DFT results

When a neutral As-on-Se antisite (site 1 of 2) in Y4SbAsSe2 (P2/m) (32-atom cell) is calculated with DFT (PBEsol), the density of electronic states g(E) within roughly 0.4 eV on either side of the Fermi level is 0.317 states/eV per atom.

We ran optB88-vdW on Sb incorporated on the Ge sublattice in MgPt7Ge2Bi2 (Fmmm, #69) (site fraction 1/4) and found that its density of electronic states g(E) within roughly 0.4 eV on either side of the Fermi level is 0.518 states/eV per atom.

When Mo incorporated on the Ti sublattice in titanium monosulphide (P-6m2, #187) (site fraction 1/18) is calculated with HSE06 hybrid DFT, the density of electronic states g(E) within roughly 0.4 eV on either side of the Fermi level is 0.223 states/eV per atom.

When a neutral Hf-site vacancy (next to 3 C and 3 N) in Hf2Nb4CN5 (P3m1, #156) (supercell of 48 atoms) is calculated with r2SCAN+SOC, the density of electronic states g(E) within roughly 0.4 eV on either side of the Fermi level is 0.289 states/eV per atom.

We ran WC on Sc7TaAg4Zn4 (C2/m, #12) (well-separated dopants) and found that its density of electronic states g(E) within roughly 0.4 eV on either side of the Fermi level is 0.914 states/eV per atom.

We ran HISS on a neutral Rh-on-Ti antisite defect in Ti6Rh7Al16 (Fm-3m, #225) (supercell of 29 atoms) and found that its density of electronic states g(E) within roughly 0.4 eV on either side of the Fermi level is 0.271 states/eV per atom.

When PdAuBi4 (P21/c) is calculated with r2SCAN meta-GGA, the density of electronic states g(E) within roughly 0.4 eV on either side of the Fermi level is 0.451 states/eV per atom.

When a neutral Pt-on-Rh antisite defect in Rh2PtIn (P4/mmm, #123) (supercell of 32 atoms) is calculated with HSE06 hybrid DFT, the density of electronic states g(E) within roughly 0.4 eV on either side of the Fermi level is 0.553 states/eV per atom.

When Sn incorporated on the Al sublattice in SrScPd2Al (I-4m2, #119) (site fraction 1/5) is calculated with DFT (PBEsol), the density of electronic states g(E) within roughly 0.4 eV on either side of the Fermi level is 0.709 states/eV per atom.

When neutral B in an interstitial position in Rh8Al (I4/mmm, #139) (supercell of 27 atoms) is calculated with r2SCAN meta-GGA, the density of electronic states g(E) within roughly 0.4 eV on either side of the Fermi level is 1.212 states/eV per atom.

When Lu substituting for La in LaRuFeP2 (I-4m2) (1 in 5) is calculated with HSE06 hybrid DFT, the density of electronic states g(E) within roughly 0.4 eV on either side of the Fermi level is 0.293 states/eV per atom.

We ran HSE06 hybrid DFT on Au2AgIn2Sn (P-4m2, #115) and found that its density of electronic states g(E) within roughly 0.4 eV on either side of the Fermi level is 0.316 states/eV per atom.

We ran MS-B86bl on Cl incorporated on the C sublattice in Hf6CN (P-31c, #163) (16.7% Cl doping) and found that its density of electronic states g(E) within roughly 0.4 eV on either side of the Fermi level is 0.641 states/eV per atom.

We ran DFT-LDA on a neutral Te-on-Sn antisite in CdSn2Te3 (I4/mmm) (30-atom cell) and found that its density of electronic states g(E) within roughly 0.4 eV on either side of the Fermi level is 0.265 states/eV per atom.

We ran r2SCAN meta-GGA on Pb substituting for Sb in Zr5FeSb3 (P63/mcm) (1 in 12) and found that its density of electronic states g(E) within roughly 0.4 eV on either side of the Fermi level is 0.608 states/eV per atom, its degree of spin polarisation around E_F is 6.06 %, its total magnetic moment per cell is 6.396 μ_B and its maximum local spin moment is 2.459 μ_B.

We ran r2SCAN meta-GGA on O incorporated on the N sublattice (next to 2 Nb, 1 Ti and 3 W) in TiNbW2N4 (Amm2, #38) (site fraction 1/12) and found that its density of electronic states g(E) within roughly 0.4 eV on either side of the Fermi level is 0.348 states/eV per atom.